Computed values

| Crystal | Functional | Result |
|---|---|---|
| P6/mmm ThIr5(0001) on Fm-3m Li3Sb(110), fit 2 | r2SCAN+rVV10 | minimum interfacial distance 2.58 Å; interface dipole 1.58 eV |
| P63/mmc Co(0001) on P63mc GaN(0001)A | r2SCAN+rVV10 | minimum interfacial distance 1.79 Å; interface dipole -0.553 eV |
| film of Fm-3m Pt(100) on Fm-3m HgF2(111), lattice match 3 | r2SCAN+rVV10 | minimum interfacial distance 2.25 Å; interface dipole -0.633 eV |
| film of P4/mmm TiAl(110) on Fm-3m Li3Sb(100), lattice match 2 | r2SCAN+rVV10 | minimum interfacial distance 2.65 Å; interface dipole 1.92 eV |
| R-3c LaAlO3(01-12) on P63mc GaN(11-20) | r2SCAN+rVV10 | minimum interfacial distance 1.87 Å |
| film of P4_2/mnm SnO2(101) on Cmc2_1 Si2N2O(100), lattice match 2 | r2SCAN+rVV10 | minimum interfacial distance 1.69 Å |
| film of I4/mmm In(101) on P-3m1 Cs2PtC2(10-10) | r2SCAN+rVV10 | minimum interfacial distance 3.91 Å; interface dipole 2.27 eV |
| Pm-3m VRh3(100) on P42/nmc ZrO2(001) | r2SCAN+rVV10 | minimum interfacial distance 1.84 Å; interface dipole 0.231 eV |